First-principles data

## Ni3In2Se2 shandite, -0.75% (11-20) biaxial strain
PET-OMAD-S (machine-learned potential) results
remark: without LO-TO splitting
top optical phonon: 337 cm-1

## Si5C (No. 156), under an applied pressure of 4 GPa
DFT-r2SCAN results
remark: without LO-TO splitting
top optical phonon: 753 cm-1

## BaAu2Cu3 (No. 191)
PET-OMat-S (machine-learned potential) results
remark: without LO-TO splitting
top optical phonon: 198 cm-1

## Al3N2P (No. 119)
N12 results
remark: without LO-TO splitting
top optical phonon: 660 cm-1

## Cd4BeTe5 (R3m), +2% uniaxial strain along [0001]
DFT-PBEsol results
remark: without LO-TO splitting
top optical phonon: 451 cm-1

## MgAl2GeN4 (No. 121)
DFT-PBEsol results
remark: without LO-TO splitting
top optical phonon: 715 cm-1

## eta-AuSn4 (Ccce), -1.5% uniaxial strain along [100]
DFT-r2SCAN results
remark: without LO-TO splitting
top optical phonon: 138 cm-1

## Heusler NbCo2Al (Fm-3m)
DFT-HSE06 results
remark: without LO-TO splitting
top optical phonon: 315 cm-1